DFT results

1. CF2 on θ = 0.25 ML O (fcc hollows, 2×2) on Ir(111), intact molecule, surface coverage 0.98 nm^-2: r²SCAN+rVV10 (remark: at best metastable, as a reacted form is lower in r2SCAN+rVV10) net atoms-in-molecules (Bader) charge on the adsorbate -0.03 e, change in surface work function due to the adsorbate -0.21 eV
2. otherwise H-covered Al0.25Ga0.75N(0001), reaction CH3* + H* → CH4(g) (recombinative desorption) at two neighbouring top atoms (Ga-CH3 and Ga-H), H on three top atoms in four, 1.04 nm² cell: transition-state theory on ωB97M-V//r²SCAN+rVV10 (remark: r2SCAN+rVV10 missed its lab check on barriers; one random arrangement of the alloy) log10 of the rate constant in s⁻¹ at 700 °C -1.5, log10 of the rate constant in s⁻¹ at 900 °C 1.0, log10 of the rate constant in s⁻¹ at 1100 °C 2.7
3. the gas-phase protolysis RhCl(PF3)2 + CH3OH → Rh(CH3O)(PF3)2 + HCl: collision-limit rate theory on PBE0-D3(BJ)//ωB97X-D3(BJ) (remark: the same calculation in ωB97M-V missed its lab check on rates; no saddle was found, and the real rate may be far lower) log10 of an upper limit on the rate constant (cm³ molecule⁻¹ s⁻¹) at 100 °C in the high-pressure limit -19.8, log10 of an upper limit on the rate constant (cm³ molecule⁻¹ s⁻¹) at 200 °C in the high-pressure limit -17.9, log10 of an upper limit on the rate constant (cm³ molecule⁻¹ s⁻¹) at 300 °C in the high-pressure limit -16.6, log10 of an upper limit on the rate constant (cm³ molecule⁻¹ s⁻¹) at 400 °C in the high-pressure limit -15.7
4. one Ca atom on free-standing graphene with a divacancy whose 4 rim atoms are replaced by O: HSE06+rVV10 on r²SCAN+rVV10 geometries (remark: the same calculation in r2SCAN+rVV10 missed its lab check) binding energy at the global-minimum site with respect to the free atom, positive if bound 2.53 eV, transition-state energy relative to the isolated atom, for passage through the sheet -0.72 eV, energy relative to an adatom on the pristine sheet at its deepest site -1.63 eV, ΔE_TS for passing through the sheet (ref. adatom on pristine sheet) 0.18 eV
5. free pair of neutral titanium and technetium atoms, lowest electronic state found, classical scattering, repulsive part of the potential, vs. center-of-mass energy: scalar-relativistic CCSD(T) (remark: not checked against measurements; less sure, as one determinant describes the pair poorly) σ_MT(E = 100 eV) 3.57 Å², σ_MT(E = 300 eV) 2.35 Å², σ_MT(E = 1000 eV) 1.33 Å², σ_MT(E = 3000 eV) 0.676 Å²
6. the reaction Al(CH3)F2* → AlF2* + CH3* on Mo(110): rev-vdW-DF2 (remark: this method missed its lab check; no saddle, as the path falls straight to the products) E_a along the proposed path (from the adsorbed reactant) 0.04 eV, highest energy on the proposed pathway, relative to the vapor-phase reactant -1.76 eV
7. stack of α-In2Se3 (fourfold side down), α-In2Se3 (fourfold side up) and α-In2Se3 (fourfold side down) (bottom to top) in AbBcA BcAaB AbBcA stacking, stacking listed bottom to top, anions in uppercase: r²SCAN+rVV10 (remark: not checked against measurements) distance between neighboring atomic planes at the interface of layers 1 and 2 from the bottom 3.019 Å, distance between neighboring atomic planes at the interface of layers 2 and 3 from the bottom 3.172 Å
8. bare W(110), C atom (in C5H5; bonded to H and 2 C, and to W of the surface; C-C 1.47 to 1.48 Å, C-surface W 2.37 Å; one of 2 alike) of the adsorbed product of the step RuCp2 → Ru(C5H5)* + C5H5*, coverage 0.88 per nm²: PBEsol ΔSCF on r²SCAN+rVV10 geometries (remark: its lab check passed, but had no case like this; the product may have lower forms) C 1s core-level binding energy relative to E_F (calibrated against one experimental peak) 284.32 eV
9. Ru (0001), bare, reaction [C6H6N]* + Ru(cymene)(chd) → [C6H6N]Ru(cymene)* + chd (Ru(cymene)(chd) = (1,3-cyclohexadiene)(p-cymene)ruthenium) at a full inhibitor layer of aniline (bound by aniline → C6H6N* + ½ H2; 1.9 per nm²), less one molecule per cell,, slab cell with a surface area of 1.57 nm²: r²SCAN+rVV10 (remark: not checked against measurements; from a constrained structure, not a true saddle) transition-state level, with the zero of energy at the separated reactants -0.76 eV
10. dissociation of Ir(CH3CH(CH2)CH3)F5* into IrF5* and CH3CH(CH2)CH3* on Al/Ir-terminated IrAl(110): rev-vdW-DF2 (remark: this method puts whole depositions too far uphill; a bond is so stretched that an adsorbate may be little more than its pieces) ΔE_r (each adsorbed species calculated separately) -0.40 eV
11. free pair of neutral germanium and arsenic atoms, lowest electronic state found, relative to the separated-atom limit: scalar-relativistic r²SCAN (remark: not checked against measurements) energy relative to the separated atoms at R = 0.25 Å 10705.6 eV, energy relative to the separated atoms at R = 0.3 Å 7013.6 eV, energy relative to the separated atoms at R = 0.35 Å 4632.9 eV, energy relative to the separated atoms at R = 0.4 Å 3202.0 eV, energy relative to the separated atoms at R = 0.45 Å 2299.1 eV, energy relative to the separated atoms at R = 0.5 Å 1674.1 eV
12. β-Si3N4(0001) with 6.0 OH and 6.0 NH per nm², reaction OH* + BuSH → SBu* + H2O (BuSH = butanethiol), 1.50 nm² cell, gas at 10 Pa: transition-state theory on optB88-vdW//r²SCAN+rVV10 (remark: not checked against measurements; the slab has a lower form) E_a for desorption of the gaseous product (Arrhenius, 250 °C) 0.39 eV, log10 of the first-order rate constant for desorption of the gaseous product in s⁻¹ at 250 °C 12.3
13. free pair of neutral zinc and niobium atoms, lowest electronic state found, relative to the separated-atom limit: scalar-relativistic LDA (remark: not checked against measurements) energy relative to the separated atoms at R = 2.2 Å -0.430 eV, energy relative to the separated atoms at R = 2.4 Å -0.910 eV, energy relative to the separated atoms at R = 2.6 Å -0.931 eV
14. parallel HfS2 (top)/ZrS2 (bottom) bilayer along the AbC AbC → AbC BcA sliding path, sites labeled bottom to top, uppercase for anions and lowercase for cations, strained to the same lattice parameter: r²SCAN+rVV10 (remark: not checked against measurements) a 3.651 Å, isotropic in-plane strain imposed on the ZrS2 layer -0.70 %, isotropic in-plane strain imposed on the HfS2 layer 0.66 %, change in the potential step ΔV = V(vacuum above) − V(vacuum below) -13.8 mV, switchable out-of-plane polarization P_2D (half the absolute change in dipole per area) 0.061 pC/m, interlayer binding energy (in AbC AbC stacking) 17.13 meV/Å²
15. (111) fcc Rh / (110) C11b MoSi2 heterojunction, bottom-up, matched 3:1 in-plane cells, ≤ 1.6% lattice strain, aligned close-packed directions: r2SCAN meta-GGA (remark: this method missed its lab check; an idealized interface; it has moments that may be an artifact) W_ad (MoSi2 on Rh) 4.64 J/m2
16. amorphous InZnO_x (In/Zn = 1/5), O atom (bonded to 3 In and 1 Zn at 2.07 to 2.20 Å), quenched, defect-free, sample ID 2: r²SCAN with semicore states (remark: such values missed their lab check; a learned potential made the glass) oxygen-17 quadrupolar coupling C_Q 2.76 MHz
17. the gas-phase reaction Sc(iPr-amd)3 → Sc(iPr-amd)2 + iPr-amd, iPr-amd: N,N'-diisopropylacetamidinato: PBE0-D3(BJ) (remark: not checked against measurements) bond dissociation enthalpy, ΔH_298 456.6 kJ mol⁻¹, entropy of reaction at 298 K and 1 bar 246 J/(mol K)
18. N_O in amorphous Ga-Zn oxide (Ga:Zn = 2:1), O site, d(Ga–O) = 1.87, 1.90, 1.94 Å in the defect-free cell, E_F = E_CBM, chemical potentials from ½N2 and ½O2: DD-PBE0 (remark: a learned potential made the glass; not checked against measurements, and a related check on crystals missed; a single hole may be bound too weakly; one site in one model) formation energy in charge state 0 4.36 eV
19. H/Si(001)-(2×1), band of the symmetric B-H stretch of BH2 bonded to Ge and Si (one mode per cell) at the reacting site after the step BH3(g) + H* → BH2* + H2(g) (at a surface Ge atom next to Si), A_cell = 2.4 nm²: rev-vdW-DF2 (remark: not checked against measurements; the product may have lower forms) infrared band strength per cell for out-of-plane polarisation 2.8 km/mol
20. amorphous InGaZnO4 of low density (5.53 g/cm³), In atom (bonded to 5 O; 3.35 Å from the defect) at an O vacancy holding one H (charge -1; as H on metal; the missing O was bonded to 1 In, 1 Ga and 2 Zn; nearest metals Zn at 1.9 Å, Ga at 1.9 Å, In at 2.3 Å, Zn at 2.4 Å and Ga at 3.5 Å): r2SCAN meta-GGA (remark: not checked against measurements; a learned potential made the glass; it may ionize in a larger cell; metals trap two of the electrons, and in HSE06 such forms are almost never as stable as charge +1; without the cell's charged background, about 0.2 eV higher per unit of positive charge; with the core hole its sign may differ) initial-state In 1s core-level binding energy shift relative to the In average in the defect-free film -0.38 eV, In 1s binding energy shift in the initial-state approximation, relative to the same atom without the defect -0.28 eV
21. the aqueous cleavage of the Si-N bond of Si(OH)3-NHSiH3 (a cluster model of silicon nitride) by water (helped by H2PO4⁻), 3 further explicit waters, etchant at 1 mol/L, associative path: ωB97M-V/SMD//B3LYP-D4 (remark: this method missed its lab check) ΔE_el(separated reactants → product complex) -82.5 kJ mol⁻¹
22. polar orthorhombic (Pca21) ZrO2 with Sc on 6.25% of the cation sites and compensating vacancies on 1.56% of the O sites, film orientation (001), biaxial strain -3%, alloy model: one Zr30Sc2O63 SQS, domain state: single, tensor axes: 1 = long axis, 3 = P direction from the fluorite reference: DFT (PBEsol) (remark: not checked against measurements) e31 -0.16 C/m², e32 -1.98 C/m², e15 0.07 C/m², e24 0.98 C/m²
23. amorphous In2O3, O atom (bonded to 4 In; 2.68 Å from the defect) at an O vacancy holding two H (charge 0; as two H on metals; the missing O was bonded to 4 In; nearest metals In at 2.0 Å, In at 2.1 Å, In at 2.9 Å, In at 3.2 Å and In at 3.6 Å): LAK on r²SCAN geometries (remark: such values missed their lab check; a learned potential made the glass; the structure isn't a minimum in HSE06) oxygen-17 quadrupolar coupling C_Q -2.06 MHz
24. B at the Σ3 (111)[1-10] symmetric tilt grain boundary (coherent twin) in fcc Rh, interstitial, 1.33 solute atoms per nm²: LAK + Landauer transport (remark: the same calculation in r2SCAN missed its lab check on pure metals' clean boundaries; the solute hardly binds there; the solute's site lies off the boundary plane; may not be converged) increase in resistance-area product over the clean boundary 0.0264 fΩ m², ASR (area-specific resistance) 0.0936 fΩ m², mean probability of electron backscattering at the interface 17.3 %, area-normalized Landauer conductance 1.849 ×10¹⁵ S/m²